Calculated properties

* trigonal W2Nb2SeS3Te4 (space group #156): optB88-vdW (remark: doubtful: it includes the strain energy of another functional's geometry) ΔE_mix vs. P3m1 WNbS2Te2 and P3m1 WNbSe2Te2 5.894 meV atom⁻¹